Simulation summary

Compound  Symmetry  Case  Theory  Remark  Result
CuC₂NH₂Br  -  2D sheet  r²SCAN+D3(BJ)-ATM  -  ionization potential 4.6 eV
trigonal indium antimonide InSb  P3m1, no. 156  Se on the In site, substitution level 1/18  hybrid DFT (HSE06)  doubtful: it includes the strain energy of another functional's geometry  ΔE_sub 2.2 eV
rhombohedral titanium niobium molybdenum carbide Ti₄NbMo₃C₄  R3m, no. 160  neutral antisite Mo on the Ti sublattice (site 1 of 2), 24-site supercell  HISS  -  average DOS within approximately ±0.4 eV of the Fermi level 0.533 states/eV per atom
trigonal calcium nitride Ca₃N₂  P-3m1, no. 164  (11-20) facet, 11.5 Å thick film  r²SCAN+rVV10  -  electron affinity (EA) 2.0 eV
tetragonal In₂SbBi  I-42d, no. 122  (110) facet, 9.4 Å thick film  HLE16  -  electron affinity (EA) 4.7 eV
cubic Nb-Mo compound NbMo  Pm-3m, no. 221  (110) facet, 11.3 Å thick film  DFT (PBEsol)  -  average DOS within approximately ±0.2 eV of the Fermi level 0.833 states/eV per atom
monoclinic Au-Ag-Sn compound Au₅Ag₅Sn₂  C2/m, no. 12  Ga on the Sn site, substitution level 1/6  SevenNet-l3i5 (machine-learned potential)  -  ΔE_sub -0.1 eV
rhombohedral tantalum sulfide TaS₂  R-3m, no. 166  In on the Ta site, 14.3% In doping  r²SCAN+D3(BJ)  -  unit cell dimension a 3.444 Å; length of lattice vector c 18.10 Å; average distance from the impurity site to the 6 nearest atoms 2.574 Å; volume change per atom 4.645 %